Simulation summary

optB88-vdW//rev-vdW-DF2 predicts that the surface step NbCl5* + SiH3* → NbCl4* + SiH3Cl* on the silicon-terminated (10-12) face of NbSi2 (remark: the same calculation in rev-vdW-DF2 missed its lab check; only an estimate, as no saddle converged; further bonds break past the saddle) has a reaction barrier referenced to the separately adsorbed reactants of 1.48 eV.

r²SCAN with HSE06 band edges gives Ge on In's site in bixbyite In2O3 (Ia-3) (on the 8a site with 6 O neighbours at a mean 2.18 Å, with the pure elements as reservoirs) (remark: not checked against measurements) a formation energy with the Fermi level at midgap of -0.71 eV and a defect charge state q (EF at midgap) of 1 e.

r²SCAN+rVV10 gives aluminum–gadolinium co-doped tetragonal ZrO2 (P42/nmc), on 6.25% and 6.25% of cation sites respectively, with 3.12% of O sites vacant as compensation (fully relaxed, single Zr28Al2Gd2O62 SQS) an effective coordination number around Al of 4.0, a d_mean(Al), bond length of 1.836 Å, an effective coordination number around Zr of 6.7, a d_mean(Zr), bond length of 2.150 Å, an effective coordination number around Gd of 7.8 and a d_mean(Gd), bond length of 2.363 Å.

ωB97X-D3(BJ) predicts that gaseous ZnCl(O2CH)⁻ (doublet, anion of: chloro(formato)zinc) has a Hirshfeld partial charge on zinc of 0.09 e, a Hirshfeld partial charge on chlorine of -0.51 e, a Hirshfeld charge on the formato ligand of -0.59 e, a Hirshfeld spin population ρ_spin(Zn) of 0.81, a Hirshfeld spin population ρ_spin(Cl) of 0.09 and a Hirshfeld spin population on the formato ligand of 0.10.

optB88-vdW//r²SCAN+rVV10 predicts that the reaction SiMe2(NMe2)2 → SiMe2(NMe2)* + NMe2* (SiMe2(NMe2)2 = bis(dimethylamino)dimethylsilane) on amorphous WO3 with 4.1 OH per nm² (a model of tungsten's native oxide) (1.46 nm² cell) (remark: not checked against measurements; one patch of a glass that a learned potential made) has a ΔEr for forming the adsorbed products from the non-interacting reactants of -1.72 eV.

DFT-HSE06 gives Al on Si's site next to C on N's site in beta-Si3N4 (P63/m) (charge +1, spin 1/2, on the N site with 3 Si at a mean 1.73 Å, about C1 symmetry, nucleus: Si with 3 N at 1.71 to 1.73 Å and 1 C at 1.93 Å, 1.93 Å from the atom with the most spin, the lower in isotropic coupling's size of 2 such) (remark: the isotropic part lacks core polarization) a smallest-magnitude principal value of the ²⁹Si hyperfine tensor of 2.56 MHz, a ²⁹Si A-tensor principal component of second-largest magnitude of 9.27 MHz and a ²⁹Si principal hyperfine coupling constant of largest magnitude of 10.3 MHz.

transition-state theory on HSE06-D3(BJ)//r²SCAN+rVV10 predicts that the reaction O-H* + Ru(EtCp)2 → O-Ru(EtCp)* + EtCpH (Ru(EtCp)2 = bis(ethylcyclopentadienyl)ruthenium) on a-InGaZnO4 with a surface OH coverage of 6.9 per nm² (1.16 nm² surface unit cell, gas-phase pressure of 10 Pa) (remark: r2SCAN+rVV10 missed its lab check on sticking probabilities; crowded by its periodic images; one patch of a glass that a learned potential made; the slab has a lower form) has an Arrhenius activation energy for reaction from the adsorbed state (250 °C) of 2.05 eV and a log10 of the rate constant from the adsorbed state in s⁻¹ at 250 °C of -7.4.

scalar-relativistic MP2 gives an isolated system of one neutral lithium atom and one neutral zirconium atom (zero of energy at infinitely separated atoms, lowest electronic state obtained) (remark: not checked against measurements) an interaction energy at a separation of 2.4 Å of -0.184 eV.

RPBE//rev-vdW-DF2 gives AlBrCl3* on γ-TiAl(110) with Al termination (remark: the same calculation in rev-vdW-DF2 missed its lab check) an E_f (vs. Al(s), HBr(g), HCl(g), H2(g)) of -4.80 eV.

DFT (LDA) gives layered hexagonal (held flat) Al0.67Sc0.33N with La on 16.7% of the cation sites (clamped to the wurtzite phase's (0001) plane at +1% biaxial strain, one quasi-random Al24Sc16La8N48 cell) (remark: the same calculation in HSE06 missed its lab check) a calculated energy band gap (counting any defect levels) of 1.1 eV.

transition-state theory on PBEsol with r²SCAN+rVV10's prefactor predicts that a lone tantalum adatom on the graphene surface (remark: the same calculation in r2SCAN+rVV10 missed its lab check on barriers) has a site-to-site jump frequency per path along the easiest direction at 25 °C of 0.56 s⁻¹, a site-to-site jump frequency per path along the easiest direction at 100 °C of 210 s⁻¹, a site-to-site jump frequency per path along the easiest direction at 250 °C of 170000 s⁻¹ and a site-to-site jump frequency per path along the easiest direction at 400 °C of 7.2e+06 s⁻¹.

PBEsol + Landauer transport gives the fcc Ir(111) / 6.9 S atoms per nm² / fcc Ir(111) junction (listed from the bottom up, close-packed rows parallel, the two leads twinned) (remark: the same calculation in r2SCAN missed its lab check on sharp joins of pure metals; an idealized interface) an area-specific resistance of 0.643 fΩ m², an average reflection probability R of 54.9 % and an areal Landauer conductance of 0.8540 ×10¹⁵ S/m².